Simulation summary

Sc2CrSiN4 (P-6m2) by PW91 → net magnetic moment 0.39 μB/atom
Co (cobalt) (Im-3m, no. 229) by PBE → net magnetic moment 1.79 μB/atom; vs experiment: saturation moment per atom 1.41 μB (bcc)
Fe3GaN (iron gallium nitride) (Pm-3m, no. 221) by WC → net magnetic moment 0.85 μB/atom
Ti2CrN3 (titanium chromium nitride) (P-3m1, no. 164), shear strain of +6.75% between the [1-100] and [0001] directions by SCAN → net magnetic moment 0.43 μB/atom